| formula | space group | method | result |
|---|---|---|---|
| CuAu-ordered GaAlAs₂ | P-4m2 | r2SCAN | volume 22.8 Å³ per atom |
| hexagonal Gd1 Ge1 Zn1(10-14) slab | P6₃/mmc | r2SCAN | surface energy 1.16 J/m² |
| MgCdSe2 | P-4m2 | HSE06 | theoretical band gap 2.49 eV |
| ZrSi2O6 | C2/c | a fit to the RPA's screening (on r2SCAN's bands) | inverse range of the screening 1.37 Å⁻¹ |